First-principles data

1. Sr2SnO4 in Cmce, interstitial O: r²SCAN with HSE06 band edges (remark: further charges may be stable) unpaired-electron count n_unp at a net charge of +2 0.00
2. In6 Mo1 O12 in R-3, point defect Mn_In, in the growth that favours it most: r²SCAN with HSE06 band edges formation energy ΔEf with the Fermi level at the center of the bandgap 0.02 eV
3. Au2 Ir1 Y5 in Pbam, Mössbauer hyperfine parameters of 193Ir: DFT-r2SCAN nuclear quadrupole splitting of Ir 7.32 mm/s, zz component of the Ir electric-field-gradient tensor in its principal axis system 45.6 ×10²¹ V/m², quadrupole asymmetry parameter for iridium 0.50
4. Cu1 La1 Sn1 in P63/mmc, p-type conduction: r²SCAN + SOC (remark: The undoped crystal's own electrons and holes change the coefficient by 10 μV/K or more up to 10²⁰ per cm³ at 300 K, up to 10²¹ at 600 K and up to 10²¹ at 900 K, and the second set's often at heavier doping and lower temperature too. Those values, of which some even have their sign reversed, hang on the overlap, and on giving electrons and holes the same relaxation time. r2SCAN can close a real gap. HSE06 gives these bands no gap) maximum PF/τ at 900 K 0.82 ×10¹⁰ W/(m K² s)